Calculated properties

## Mg<sub>3</sub>Zr<sub>2</sub>Ru [P4/mmm]
r2SCAN+SOC results
density of states within about 0.2 eV of the Fermi level: 0.886 states/eV per atom

## C11b Ti<sub>2</sub>Pd, -2.25% uniaxial strain along [100]
DFT-PBEsol results
density of states within about 0.2 eV of the Fermi level: 0.664 states/eV per atom
mean Fermi velocity: 3.923 10⁵ m/s
energy relative to the unstrained cell: 4.138 meV/atom
uniaxial stress, positive in tension: -3.486 GPa

## WPtCd [P4/nmm], +3% biaxial strain in the (001) plane
SG4 results
density of states within about 0.2 eV of the Fermi level: 0.558 states/eV per atom
energy relative to the unstrained cell: 31.37 meV/atom
mean in-plane stress, positive in tension: 8.904 GPa

## Sr<sub>4</sub>AgAs [P2/m]
r2SCAN+D3(BJ) results
density of states within about 0.2 eV of the Fermi level: 0.570 states/eV per atom
shear modulus (Hill average): 7.89 GPa
Young's modulus (Hill average): 20.72 GPa
Poisson's ratio (Hill average): 0.314
longitudinal speed of sound in a polycrystal: 2.870 km/s
transverse speed of sound in a polycrystal: 1.496 km/s

## SnSi<sub>4</sub>Ge<sub>2</sub>C [Pm], +1% biaxial strain in the (001) plane
optPBE-vdW results
density of states within about 0.2 eV of the Fermi level: 0.120 states/eV per atom
energy relative to the unstrained cell: 2.057 meV/atom
mean in-plane stress, positive in tension: 1.651 GPa

## TiAg<sub>3</sub>S<sub>4</sub> [P-43m], on the lattice of TiAg3Se4
DFT-PBEsol results
density of states within about 0.2 eV of the Fermi level: 0.595 states/eV per atom

## IrRh<sub>2</sub> [P-3m1]
HISS results
density of states within about 0.2 eV of the Fermi level: 0.756 states/eV per atom
mean Fermi velocity: 7.295 10⁵ m/s

## TiRu<sub>3</sub> [Pm-3m]
DFT-PBEsol results
density of states within about 0.2 eV of the Fermi level: 1.166 states/eV per atom
mean Fermi velocity: 4.336 10⁵ m/s

## β-Sn, +1.6% biaxial strain in the (100) plane, other dimensions held
DFT-HSE06 results
density of states within about 0.2 eV of the Fermi level: 0.429 states/eV per atom
mean Fermi velocity: 14.04 10⁵ m/s
energy relative to the unstrained cell: 5.185 meV/atom
mean in-plane stress, positive in tension: 1.711 GPa

## Ni2CuGa [P4/mmm], +4.5% shear strain between [110] and [001]
DFT-PBEsol results
density of states within about 0.2 eV of the Fermi level: 0.324 states/eV per atom
energy relative to the unstrained cell: 9.070 meV/atom
shear stress: 5.704 GPa

## WTiS<sub>2</sub>Se<sub>2</sub> [P-6m2]
optB88-vdW results
density of states within about 0.2 eV of the Fermi level: 0.191 states/eV per atom

## Pt2Mo-type VNi<sub>2</sub> [Immm], +1.6% biaxial strain in the (010) plane
DFT-HSE06 results
density of states within about 0.2 eV of the Fermi level: 0.620 states/eV per atom
mean Fermi velocity: 4.811 10⁵ m/s
energy relative to the unstrained cell: 3.591 meV/atom
mean in-plane stress, positive in tension: 3.030 GPa

## BaRhAl<sub>2</sub> [R-3m]
DFT (LDA) results
density of states within about 0.2 eV of the Fermi level: 0.764 states/eV per atom
mean Fermi velocity: 4.886 10⁵ m/s

## CoNiZnGa [I-4m2]
DFT-HSE06 results
density of states within about 0.2 eV of the Fermi level: 0.349 states/eV per atom
mean Fermi velocity: 4.721 10⁵ m/s

## Zn4SeTe3 [R-3m], on the lattice of Sn4SeTe3
OFR2 results
density of states within about 0.2 eV of the Fermi level: 0.569 states/eV per atom

## TiTe [P-6m2]
SCAN results
density of states within about 0.2 eV of the Fermi level: 0.297 states/eV per atom
mean Fermi velocity: 2.052 10⁵ m/s